| Formula | System | Theory | Remark | Result |
|---|---|---|---|---|
| glassy InGaZnO4 | O atom (bonded to 3 In and 1 Zn; 3.98 Å from the defect) at interstitial H (charge +1; as a hydroxyl; nearest metals Ga at 2.5 Å, Ga at 2.6 Å, In at 2.6 Å, Ga at 2.9 Å and Zn at 3.1 Å) | r2SCAN | not checked against measurements; a learned potential made the glass; without the cell's charged background, about 0.2 eV higher per unit of positive charge; with the core hole its sign may differ | initial-state O 1s binding-energy shift (relative to its element's mean in the defect-free film) -0.10 eV; initial-state O 1s binding-energy shift (relative to the same atom without the defect) 0.03 eV |
| vacancy-compensated Y-doped Pca2₁ ZrO2, Y on 6.25% of cation sites and vacancies on 1.56% of O sites | (001) film at -2% biaxial strain, one quasi-random Zr30Y2O63 cell, uniform polarization reversal through the tetragonal structure | PBEsol | not checked against measurements | switching barrier 29.6 meV per formula unit; energy of the reversed state relative to the start, with the dopants left in place 15.1 meV per formula unit; spontaneous polarization (half the charge switched along c) 54.0 μC/cm² |
| P-doped amorphous SiO2 (PSG) with eight Si atoms for every P atom (simulation cell Si32P4O74) | one CO molecule, at one cell's lowest site, centred 2.76 Å from the nearest atom of the undisturbed glass, closest contact C to O 2.68 Å | r2SCAN+rVV10 | not checked against measurements; the glass is a bond-switching model | solution energy (from the free gas, negative if bound) -0.29 eV; zero-point correction to the solution energy 0.04 eV |
| 0.25 ML O(fcc)/Ir(111)-(2×2) | C atom (bonded to 3 H and N; one of 6 alike) of intact adsorbed SiH(NMe2)3, coverage 0.98 per nm² | PBEsol ΔSCF on r2SCAN+rVV10 geometries | not checked against measurements; at best metastable, as a reacted form is lower | core-level C 1s binding-energy shift (relative to C bonded to 3 H and N in gaseous SiH(NMe2)3, after adding the adsorbate-free surface's work function) -0.21 eV |
| diamond (C) | Ga_{C} | r2SCAN | this charge state isn't settled | Bader charge of the Ga atom (defect charge +1) 1.34 e |
| MoO2(acac)2 adsorbed on Mo(321) | acac: acetylacetonate | r2SCAN+rVV10//rev-vdW-DF2 | the same calculation in rev-vdW-DF2 missed its lab check; some starts fell apart, so it may be short-lived | adsorption energy (negative if bound) -7.63 eV; formation energy (against Mo(s), CH4(g), H2O(g) and H2(g)) 4.14 eV |
| free pair of neutral boron and carbon atoms | lowest electronic state found, head-on collision, by centre-of-mass energy | scalar-relativistic CCSD(T) | not checked against measurements | distance of closest approach (at 1 eV) 1.064 Å; distance of closest approach (at 3 eV) 1.017 Å; distance of closest approach (at 10 eV) 0.902 Å; distance of closest approach (at 100 eV) 0.4935 Å; distance of closest approach (at 300 eV) 0.3156 Å; distance of closest approach (at 1000 eV) 0.1769 Å |
| loss of F⁻ from SiF3(NCO) on gas-phase electron attachment to leave neutral SiF2(NCO) | - | r2SCAN-D4//ωB97X-D3(BJ) | not checked against measurements | thermochemical threshold energy at 0 K 3.54 eV |